{"compound": "ordered In0.5Ga0.5Te", "space_group": "I4/mcm", "system": "-0.5% uniaxial strain along [100]", "method": "MACE-MPA-0 (machine-learned potential)", "E_strained − E_unstrained [meV atom⁻¹]": 0.058, "uniaxial stress (+ tensile, − compressive) [GPa]": -0.118}
{"compound": "tetragonal ZrO2", "system": "+4.5% shear strain between [100] and [001]", "method": "r2SCAN meta-GGA", "E_strained − E_unstrained [meV atom⁻¹]": 2.070, "shearing stress [GPa]": 1.253}
{"compound": "NbTaGe", "space_group": "Fmmm", "system": "+2% uniaxial strain along [001]", "method": "SevenNet-0 (machine-learned potential)", "E_strained − E_unstrained [meV atom⁻¹]": 1.846, "uniaxial stress (+ tensile, − compressive) [GPa]": 1.658}
{"compound": "galena (PbS)", "system": "-2% biaxial strain in the (111) plane", "method": "DFT-LDA", "E_strained − E_unstrained [meV atom⁻¹]": 4.929, "mean in-plane normal stress in the tension-positive convention [GPa]": -1.591}